{"compound": "YAlF6", "space_group": "No. 225", "system": "+3% biaxial strain in the (001) plane, other dimensions held", "method": "BLYP", "total (electronic + ionic) dielectric constant": 6.4}
{"compound": "ordered Sc0.125Ga0.75Al0.125N", "space_group": "No. 111", "method": "GFN1-xTB (tight binding)", "Voigt–Reuss–Hill shear modulus [GPa]": 47.50, "E_Hill [GPa]": 123.4, "c11 [GPa]": 146.4, "c12 [GPa]": 78.93, "c13 [GPa]": 79.58, "c33 [GPa]": 150.7}